Computed values

formula	space group	method	result
LiNbRuPb	F-43m	GAM	frequency of the lowest Γ-point optical mode (negative values denote imaginary frequencies) 163.7 cm^-1; birefringence Δn (n_e − n_o) 0.000
Cd4ZnS4Te	Imm2	PET-OMAD-S (machine-learned potential)	frequency of the lowest Γ-point optical mode (negative values denote imaginary frequencies) 18.73 cm^-1
TiCo2Al5	I4/mmm	PBEsol	frequency of the lowest Γ-point optical mode (negative values denote imaginary frequencies) 181.8 cm^-1
MoPd3Ni	C2/c	PET-OMat-S (machine-learned potential)	frequency of the lowest Γ-point optical mode (negative values denote imaginary frequencies) 51.51 cm^-1
TiWAl10	P312	PBEsol	frequency of the lowest Γ-point optical mode (negative values denote imaginary frequencies) 125.2 cm^-1
Nb4GaC2As	P-6m2	PET-OMAD-S (machine-learned potential)	frequency of the lowest Γ-point optical mode (negative values denote imaginary frequencies) 94.58 cm^-1
SrNiCuZn	R3m	HSE06	frequency of the lowest Γ-point optical mode (negative values denote imaginary frequencies) 65.80 cm^-1
Sr2Au2TiSe5	C2/m	SevenNet-l3i5 (machine-learned potential)	frequency of the lowest Γ-point optical mode (negative values denote imaginary frequencies) -97.91 cm^-1
Mn13CoIr2	P4/mmm	MACE-MPA-0 (machine-learned potential)	frequency of the lowest Γ-point optical mode (negative values denote imaginary frequencies) -47.53 cm^-1
Ca2PdH4	I4/mmm	PET-MAD-S 1.6 (machine-learned potential)	frequency of the lowest Γ-point optical mode (negative values denote imaginary frequencies) 119.2 cm^-1
Sc2V3Fe	P6_3/mmc	r2SCAN	frequency of the lowest Γ-point optical mode (negative values denote imaginary frequencies) -79.11 cm^-1
Ta2P	I4/mcm	PET-MAD-S 1.6 (machine-learned potential)	frequency of the lowest Γ-point optical mode (negative values denote imaginary frequencies) 101.4 cm^-1
PtZr2S3Se3	R3	MACE-MPA-0+D3(BJ) (machine-learned potential)	frequency of the lowest Γ-point optical mode (negative values denote imaginary frequencies) 45.98 cm^-1
Cd6ZnS3Te4	R3m	PET-MAD-S 1.6 (machine-learned potential)	frequency of the lowest Γ-point optical mode (negative values denote imaginary frequencies) 14.62 cm^-1
Ag9Li	Pmmm	PET-MAD-S 1.6 (machine-learned potential)	frequency of the lowest Γ-point optical mode (negative values denote imaginary frequencies) 32.50 cm^-1
SrNiH6	R-3m	PBEsol	frequency of the lowest Γ-point optical mode (negative values denote imaginary frequencies) 111.7 cm^-1; mean clamped-ion dielectric constant 5.882; photon energy at which the absorption coefficient reaches 10 μm⁻¹ 2.280 eV; n(589 nm) 3.256; extinction coefficient at 589 nm 0.045; n(193 nm) 1.759